Simulation summary

Compound & Space group & Functional & Remark & Result \\
\hline
monoclinic Zn2SnTe2Se2 & No. 3 & GGA-PBEsol & - & Voigt–Reuss–Hill shear modulus 19.90 GPa; Young's modulus (Voigt–Reuss–Hill average) 50.84 GPa; highest phonon frequency at q = 0 for the cell used in the calculation 211.8 cm⁻¹; excess enthalpy over a mechanical mixture of P-42m Zn2SnSe4 and P-42m Zn2SnTe4 14.63 meV per atom; Poisson's ratio (Voigt–Reuss–Hill average) 0.278; v_L (polycrystal) 3.386 km/s \\
rhombohedral La2AlGaO6 & No. 148 & PET-OMat-S (machine-learned potential) & doubtful: the cell is unstable against strain in DFT & Voigt–Reuss–Hill shear modulus 95.45 GPa; Young's modulus (Voigt–Reuss–Hill average) 241.4 GPa; elastic stiffness constant C11 306.2 GPa; elastic stiffness constant C12 118.5 GPa; elastic stiffness constant C13 91.67 GPa; elastic stiffness constant C33 321.2 GPa \\
tetragonal ScGa6AlN8 & No. 111 & PET-OMAD-S (machine-learned potential) & - & Voigt–Reuss–Hill shear modulus 83.65 GPa; Young's modulus (Voigt–Reuss–Hill average) 216.4 GPa; elastic stiffness constant C11 245.5 GPa; elastic stiffness constant C12 139.3 GPa; elastic stiffness constant C13 139.8 GPa; elastic stiffness constant C33 246.2 GPa \\
trigonal BaTiP2S8 & No. 147 & PET-OMat-S+D3(BJ) (machine-learned potential) & - & Voigt–Reuss–Hill shear modulus 26.41 GPa; Young's modulus (Voigt–Reuss–Hill average) 64.62 GPa; elastic stiffness constant C11 90.55 GPa; elastic stiffness constant C12 16.65 GPa; elastic stiffness constant C13 24.84 GPa; elastic stiffness constant C33 47.94 GPa \\
Sr2In2O5 & C2/m & GGA-PBEsol & - & Voigt–Reuss–Hill shear modulus 48.96 GPa; Young's modulus (Voigt–Reuss–Hill average) 129.5 GPa; Poisson's ratio (Voigt–Reuss–Hill average) 0.323; v_L (polycrystal) 5.537 km/s; polycrystalline shear wave velocity 2.834 km/s \\
tetragonal CoMn8 & No. 139 & PET-OMat-S (machine-learned potential) & not the ground state & Voigt–Reuss–Hill shear modulus 81.53 GPa; Young's modulus (Voigt–Reuss–Hill average) 191.6 GPa; elastic stiffness constant C11 241.0 GPa; elastic stiffness constant C12 -25.97 GPa; elastic stiffness constant C13 74.61 GPa; elastic stiffness constant C33 156.9 GPa \\
rhombohedral Ba2AuO2F & No. 166 & GGA-PBEsol & - & Voigt–Reuss–Hill shear modulus 11.01 GPa; Young's modulus (Voigt–Reuss–Hill average) 30.65 GPa; elastic stiffness constant C11 79.61 GPa; elastic stiffness constant C12 56.74 GPa; elastic stiffness constant C13 38.58 GPa \\
rhombohedral In4P3Sb & No. 160 & HSE06 hybrid DFT & - & Voigt–Reuss–Hill shear modulus 30.49 GPa; Young's modulus (Voigt–Reuss–Hill average) 78.27 GPa; elastic stiffness constant C11 106.0 GPa; elastic stiffness constant C12 40.16 GPa; elastic stiffness constant C13 33.25 GPa; elastic stiffness constant C33 117.5 GPa \\
orthorhombic TiTaAl2 & No. 65 & SevenNet-0 (machine-learned potential) & - & Voigt–Reuss–Hill shear modulus 26.58 GPa; Young's modulus (Voigt–Reuss–Hill average) 75.23 GPa; Poisson's ratio (Voigt–Reuss–Hill average) 0.415; v_L (polycrystal) 5.074 km/s; polycrystalline shear wave velocity 1.932 km/s; Debye temperature from elastic constants 256.4 K \\
tetragonal Na2SrSiO4 & No. 121 & SevenNet-l3i5 (machine-learned potential) & - & Voigt–Reuss–Hill shear modulus 24.54 GPa; Young's modulus (Voigt–Reuss–Hill average) 65.73 GPa; elastic stiffness constant C11 142.1 GPa; elastic stiffness constant C12 4.62 GPa; elastic stiffness constant C13 52.95 GPa; elastic stiffness constant C33 108.8 GPa \\
Nowotny–Juza LiMgAs & - & PET-OMAD-S (machine-learned potential) & - & Voigt–Reuss–Hill shear modulus 33.94 GPa; Young's modulus (Voigt–Reuss–Hill average) 83.44 GPa; elastic stiffness constant C11 93.86 GPa; elastic stiffness constant C12 30.13 GPa; elastic stiffness constant C44 35.40 GPa; Poisson's ratio (Voigt–Reuss–Hill average) 0.229 \\
orthorhombic Mg2HgZnTe2S2 & No. 42 & MACE-MPA-0 (machine-learned potential) & - & Voigt–Reuss–Hill shear modulus 15.94 GPa; Young's modulus (Voigt–Reuss–Hill average) 42.25 GPa; highest phonon frequency at q = 0 for the cell used in the calculation 290.0 cm⁻¹; excess enthalpy over a mechanical mixture of I-42m Mg2HgZnS4 and I-42m Mg2HgZnTe4 37.81 meV per atom; Poisson's ratio (Voigt–Reuss–Hill average) 0.325; v_L (polycrystal) 3.659 km/s \\